Calculated properties

## gas-phase reaction MoCl5 + Si(OCH3)(OSiH3)3 → Mo(CH3O)Cl4 + SiCl(OSiH3)3, second reactant: a molecular model of a methoxy group; surface modeled: silica
r2SCAN-D4//ωB97X-D3(BJ) results
remark: not checked against measurements
ΔH‡(298 K) relative to separated reactants on the doublet surface: 29.8 kJ mol⁻¹

## amorphous InGaZnO_x (In/Ga/Zn molar ratio 3/2/1), H atom (neighbours Ga at 1.84 Å (which has 4 O), In at 2.01 Å (5 O); nearest O at 2.39 and 2.40 Å) at interstitial H (charge 0; as H on metal; nearest metals Ga at 1.8 Å, In at 2.0 Å, Zn at 2.4 Å, In at 2.5 Å and Ga at 2.8 Å)
HSE06 on r2SCAN geometries results
remark: a learned potential made the glass; the structure isn't a minimum in HSE06; this form is never the stable one in HSE06
¹H Fermi contact hyperfine coupling: 430 MHz
smallest-magnitude principal value of the ¹H hyperfine tensor: 429 MHz
¹H hyperfine coupling tensor principal component (intermediate in magnitude): 429 MHz
largest-magnitude principal value of the ¹H hyperfine tensor: 433 MHz

## bare (001) surface of C54-TiSi$_2$, Si atom (in C3H9Si; bonded to 3 C, and to Si of the surface) of reacted SiHMe3 (split into C3H9Si (on Si and Ti) and H (on Si and Ti)), coverage 0.64 per nm²
r2SCAN+rVV10 results
remark: the thin slab distorts; the surface is metastable, as it has a lower form; other products may be lower
smallest bonded Si–C distance: 1.88 Å
length of the longest silicon–carbon bond: 1.91 Å
Si–Si(surface) bond distance: 2.38 Å
vertical offset Δz from the highest non-H atom of the pre-adsorption surface: 2.4 Å

## the aqueous cleavage of the Si-N bond of Si(NH2)3-N(SiH3)2 (a cluster model of silicon nitride) by HF with H3O⁺, 3 further explicit waters, etchant at 1 mol/L, its parts already together, an alternative to the lowest path found, associative path
ωB97M-V/C-PCM//B3LYP-D4 results
remark: this method missed its lab check; ωB97M-V's Si-N barriers are far below those from measured etch rates
largest free energy barrier at 25 °C measured from the reactants or any preceding minimum: 97.7 kJ mol⁻¹

## (benzene)(1,3-cyclohexadiene)ruthenium adsorbed on diamond(100)-(2×1), with one H on each dimer atom, coverage 0.99 per nm², intact
HSE06-D3//r2SCAN+rVV10 results
remark: not checked against measurements
adsorption energy, defined as E(adsorbate/surface) − E(surface) − E(free adsorbate): -0.60 eV

## gas-phase dissociation In(OMe)2⁻ → In(OMe) + OCH3⁻
ωB97M-V//ωB97X-D3(BJ) results
remark: not checked against measurements
energy of dissociation at 0 K: 2.18 eV

## amorphous InGaZnO_x (In/Ga/Zn molar ratio 3/1/2), Ga atom (bonded to 4 O; 2.82 Å from the defect) at interstitial H (charge -1; as a hydroxyl; nearest metals Zn at 2.3 Å, Ga at 2.4 Å, Zn at 2.7 Å, In at 2.8 Å and Ga at 2.8 Å)
r2SCAN meta-GGA results
remark: not checked against measurements; a learned potential made the glass; it may ionize in a larger cell; metals trap two of the electrons, and in HSE06 such forms are almost never as stable as charge +1; includes a lasting rearrangement of the glass; without the cell's charged background, about 0.2 eV higher per unit of positive charge; with the core hole its sign may differ
initial-state chemical shift of the Ga 1s binding energy from its mean in the defect-free film: 0.29 eV
defect-induced initial-state shift in the Ga 1s binding energy of the same atom: 0.17 eV

## GaInO$_4$Zn in P2/m, O–O defect pair (O$_{i}$–O$_{i}$), with its cations ordered, in its lowest form at each charge
HSE06 hybrid DFT results
remark: the pair may not be bound; not checked against measurements
formation energy change ΔE$_{form}$ of the defect in charge state 0 for a -1.5% hydrostatic change in cell volume: 311 meV
formation energy change ΔE$_{form}$ of the defect in charge state 0 for a +1.5% hydrostatic change in cell volume: -305 meV
ΔE$_{form}$ (-2% biaxial strain, (001) plane, q = 0): 602 meV
ΔE$_{form}$ (+2% biaxial strain, (001) plane, q = 0): -543 meV
ΔE$_f$ (q = 0) at -1% strain under uniaxial stress along [100]: 58 meV
ΔE$_f$ (q = 0) at +1% strain under uniaxial stress along [100]: -59 meV

## pristine Ta(110), C atom (in C8H10O2Ru; bonded to O and Ru, and to 3 Ta of the surface; one of 2 alike) of the adsorbed product of the step Ru(dmbd)(CO)3 → Ru(dmbd)(CO)2* + CO* (dmbd = 2,3-dimethylbutadiene), coverage 0.81 per nm²
PBEsol ΔSCF on r2SCAN+rVV10 geometries results
remark: not checked against measurements; the product may have lower forms
chemical shift ΔE$_b$ of the C 1s photoelectron line, aligned to vacuum by adding the pre-adsorption work function and referred to C attached to O and Ru in gas-phase Ru(dmbd)(CO)$_3$: -3.45 eV

## 2×1 reconstruction of Si(100) with one NH$_2$ and one H coadsorbed on each dimer and NH$_2$ at the same end of every dimer in a row, reaction NH2* + aniline → NHPh* + NH3, 1.18 nm² cell
optB88-vdW//r2SCAN+rVV10 results
remark: not checked against measurements
energy of the adsorbed products relative to the separated reactants: -0.65 eV
net reaction energy with reactants and products at infinite separation: -0.27 eV
desorption energy of the gaseous by-product: 0.38 eV

## oxidative addition PtCl2(CO)2(g) + SiH4(g) → PtH(SiH3)Cl2(CO)2(g)
r2SCAN-D4//ωB97X-D3(BJ) results
remark: the same calculation in ωB97M-V missed its lab check on transition metals' reaction enthalpies
enthalpy change of the reaction at 298 K: 32.0 kJ mol⁻¹

## the reaction Ti(N(CH3)2)2(NH2)* → Ti(N(CH3)2)(NH2)* + N(CH3)2* on N/Ti-terminated TiN(100)
harmonic transition-state theory on optB88-vdW//rev-vdW-DF2 results
remark: the same calculation in rev-vdW-DF2 missed its lab check on barriers
200 °C forward rate constant, log10(k/s⁻¹): -2.9
300 °C forward rate constant, log10(k/s⁻¹): -0.3
400 °C forward rate constant, log10(k/s⁻¹): 1.6
log10 of the reverse reaction rate per site in s⁻¹ at unit coverages and 300 °C: 6.2